Q: What does DFT (PBE) give for the (112̄0) face of zinc germanium nitride (ZnGeN₂) in R3m (film thickness 9.7 Å)?
A: The calculated E_g^dir is 0.316 eV.
In the lab, ZnGeN2 (Pna21) shows a band gap of 3.4 eV (vapor-liquid-solid grown, photoluminescence).

Q: What does PBE0 give for Se substituting for S (next to 3 Hf) in HfSnS4 in P-3m1 (1 in 16)?
A: The calculated max. energy gap near E_F is 2.334 eV and the calculated ε(lowest unoccupied) − ε(highest occupied) is 2.334 eV.

Task: estimate the PET-OMat-S+D3(BJ) (machine-learned potential) result for GaIn₃Se₂Te₂ in Cm (remark: without LO-TO splitting).
Answer: ω_max(Γ) 239 cm⁻¹

Q: What does DFT (PBEsol) give for the (11-20) surface of Mn2BiAs in P-6m2 (7.6 Å film)?
A: The vacuum work function is 4.4 eV.